Formula  System  Method  Remark  Result
bare Pt(111)  ordered monolayer of the phosphonic acid C12H24F3O3P (R-PO(OH)2 → RPO3H* + ½ H2, R = 12,12,12-trifluorododecyl), 5 molecules per nm², 1 per cell  optB88-vdW on rev-vdW-DF2 geometries  not checked against measurements; noisy by about 0.05 eV  WF of the uncoated surface 5.99 eV
2H-aluminum nitride  nitrogen-scandium pair (N_i–Sc_Al), charge +2, spin 1/2, about Cs symmetry, nucleus: Al with 4 N at 1.85 to 1.95 Å, 4.49 Å from the atom with the most spin, mean of 2 alike  DFT-HSE06  the isotropic part lacks core polarization  isotropic hyperfine parameter a for ²⁷Al 2.42 MHz; ²⁷Al anisotropic hyperfine constant b (A∥ = a + 2b) 0.51 MHz
pristine iridium (111) substrate  surface Ir atom (bonded to 9 Ir, and to Al of the adsorbate; level with the adsorbate-free surface's top heavy atom) beside the adsorbed product of the step AlHMe2 → AlMe2* + H*, surface coverage 0.98 nm⁻²  r²SCAN on r²SCAN+rVV10 geometries  the product may have lower forms  Ir Bader charge (ground state) -0.53 e; final-state partial charge on Ir from Bader analysis, including the charge of the core hole -0.63 e
amorphous oxide of Ga and Zn in the atomic ratio 2:1  O atom (bonded to 3 Ga; 3.71 Å from the defect) at interstitial H (charge +1; as a hydroxyl; nearest metals Ga at 2.3 Å, Ga at 2.5 Å, Ga at 2.5 Å, Ga at 2.7 Å and Zn at 2.8 Å)  LAK on r²SCAN geometries  such values missed their lab check; a learned potential made the glass; includes a lasting rearrangement of the glass  ¹⁷O quadrupole coupling C_Q (eQV_zz/h) 4.91 MHz